Simulation summary

Calculations on a Ga atom (neighbours O at 1.88, 1.88, 1.93, 1.99 and 2.02 Å; nearest metal Ga at 2.86 Å) in amorphous phase of InGaZnO₄ (270 K/ps quench) (pristine, quenched model 4) with LAK ΔSCF on r2SCAN geometries (remark: not checked against measurements; a learned potential made the glass) yield a core-level Ga 2p binding-energy shift (relative to its element's mean in the defect-free film) of 0.27 eV.